First-principles data

PtSr2H4 (I4/mmm, #139) was studied in r2SCAN, where its density equals 6.07 g/cm³ and its energy above competing phases equals 3 meV/atom.
ThTe (Pm-3m) (at: M) was studied in r²SCAN, harmonic, where its lowest optical phonon at Γ (negative if imaginary) by r2SCAN equals 113 cm⁻¹, its highest phonon at Γ without the LO shift by r2SCAN equals 113 cm⁻¹, its lowest phonon among the waves that double the cell (negative if imaginary) by r2SCAN equals 74 cm⁻¹, its most imaginary phonon (negative, or 0 if there is none) by r2SCAN equals 0 cm⁻¹, its top of the phonon spectrum by r2SCAN equals 128 cm⁻¹ and its mean phonon frequency by r2SCAN equals 99 cm⁻¹.
Within r²SCAN+rVV10, Pb2KSbTe4 (R3m, #160) is found to have a net magnetic moment of 0.00 μB/atom.
GaLiF3 (P-1, #2) (temperature: 300) was studied in r2SCAN, where its lattice thermal conductivity in its best direction at 300 K by the Boltzmann equation in r2SCAN equals 2.48 W/(m K), its lattice thermal conductivity in its worst direction at 300 K by the Boltzmann equation in r2SCAN equals 1.76 W/(m K), its ratio of the best direction's lattice thermal conductivity to the worst's at 300 K by the Boltzmann equation in r2SCAN equals 1.41, its mean lattice thermal conductivity with one isotope of each element at 300 K by the Boltzmann equation in r2SCAN equals 2.22 W/(m K), its mean width of the phonons, as a share of their frequency, at 300 K by the Boltzmann equation in r2SCAN equals 6.7 % and its share of the lattice thermal conductivity that is tunnelling between modes at 300 K by the Boltzmann equation in r2SCAN equals 20 %.
Within rev-vdW-DF2, ZrBr2 (P63/mmc) is found to have a formation energy of -1.36 eV/atom. As measured, ZrBr2 (phase not stated) has a formation enthalpy of -96.7 kcal/mol (298 K).
TaLi2KS4 (I-42m, #121) was studied in HSE06, where its calculated least direct gap equals 3.49 eV.
BaBr2Cl4 (I4/mmm, #139) was studied in r2SCAN, where its volume equals 35.2 Å³/atom.
Co4ScLaB4 (P4/mmm, #123) was studied in isotropic Eliashberg theory in PBEsol, where its superconducting temperature by isotropic Eliashberg theory equals 0.0 K.
Within r2SCAN, PbCdNa7 (F222, #22) is found to have a density of 2.60 g/cm³, an energy above competing phases of 60 meV/atom, a cohesive energy of 1.35 eV/atom and a states at Fermi level of 0.42 per eV per atom.
Within r2SCAN, Mg2ZnGa2 (I4/mmm) is found to have a volume of 18.0 Å³/atom.
Within a fit to the RPA's screening (on r²SCAN's bands), CsInSBr2 (Cmce) is found to have an inverse range of the screening of 1.18 Å⁻¹.
BeNF7 (Cmc2_1, #36) was studied in optB86b-vdW, where its density equals 2.33 g/cm³ and its energy above competing phases equals 23 meV/atom.
CdLi4P2 (R3m, #160) was studied in r²SCAN+rVV10, where its calculated Kane energy of the transition across the least direct gap equals 4.73 eV and its calculated height of the onset of absorption above the band gap equals 0.08 eV.
CsBr4Cl (Pnma, #62) was studied in r²SCAN+rVV10, where its calculated band gap equals 2.32 eV.
Within perturbation theory (r²SCAN), lead chloroiodide (PbICl) (Pnma, #62) (temperature: 300, bands: hse06, carriers: holes, doping: 19) is found to have an electronic permittivity, as AMSET was given it of 6.6.
HgMg4Ca (Cmmm, #65) (wavelength: 300, thickness: 10) was studied in PBEsol, from the optical spectrum, where its plasma energy of the free electrons equals 6.31 eV.
ThAuSn (P3m1) was studied in r2SCAN, where its resistivity at 300 K of a square wire 8 nm wide in r2SCAN equals 74.0 μΩ cm.
Within r²SCAN, of the electrons alone, at long wavelengths, Cs2KTlF6 (Fm-3m) is found to have a refractive index of 1.506 and a birefringence of 0.000.
Within r2SCAN, TaTiS2 (P-6m2, #187) is found to have a formation energy of -1.27 eV/atom.
caesium peroxide (Cs2O2) (Immm, #71) was studied in r2SCAN, where its mean electron effective mass equals 0.66 m_e.
Within r2SCAN, YSbF6 (Pm, #6) is found to have a volume of 12.9 Å³/atom.
HfCu2K2Te4 (C222, #21) was studied in r²SCAN+rVV10, where its net magnetic moment equals 0.00 μB/atom.
mercury polonide (HgPo) (Fm-3m, #225) was studied in PBEsol, where its logarithmic mean energy of the phonons that couple equals 4.1 meV, its London penetration depth without defects equals 41 nm, its coherence length without defects equals 135 nm, its spread of the superconducting gap over the Fermi surface equals 51 % and its product of λ and the phonons' mean square energy equals 38 meV².
SrCs2H2F2 (I4/mmm, #139) was studied in r2SCAN, where its density equals 3.69 g/cm³, its energy above competing phases equals 20 meV/atom and its cohesive energy equals 3.32 eV/atom.
Within r2SCAN, platinum dibromide (PtBr2) (Pnnm, #58) is found to have a field gradient Vzz at Br of -45.20 10²¹ V/m², an asymmetry η of the gradient at Br of 0.31, a quadrupole resonance frequency of ⁷⁹Br of 171.4 MHz and a quadrupole coupling of ⁷⁹Br of 337.4 MHz.
Within r2SCAN, Ir2ZrMg (P4/mmm, #123) is found to have a formation energy of -0.80 eV/atom.
barium zinc oxide (BaZnO2) (P3_121, #152) was studied in r2SCAN (remark: without LO-TO splitting), where its highest zone-center phonon frequency equals 629 cm-1.
PtNaB (Cmce, #64) was studied in r2SCAN, where its volume equals 18.1 Å³/atom.
MnGe3Se4 (R3m, #160) was studied in r²SCAN+rVV10, averaged at 300 K, where its mean hole mass equals 0.10 mₑ.
KBr2Cl (P2/m, #10) was studied in PBE0, where its calculated band gap equals 3.79 eV.
Within vdW-DF3-opt2, TiTeS (P3m1, #156) is found to have a net magnetic moment of 0.00 μB/atom.
Ta2BaRb2O7 (I4/mmm, #139) was studied in r2SCAN, where its density equals 7.03 g/cm³, its energy above competing phases equals -43 meV/atom and its cohesive energy equals 6.25 eV/atom.